Computed values

tetragonal SrLa₂In₉ (P4/mmm)
functional: r2SCAN
CIE L*: 90
a* coordinate in CIELAB color space: -2
b*: 4
chroma (C*_ab): 4